Computed values

A silver-on-molybdenum substitution (Ag_Mo) in β-Mn-type Mo3Al2C (1 in 12) was studied in r2SCAN meta-GGA, where its substitution energy E_sub equals 1.91 eV.
A silver-on-tungsten substitution (Ag_W) in MnP-type tungsten phosphide (1 in 16) was studied in r2SCAN+SOC, where its substitution energy E_sub equals 2.12 eV.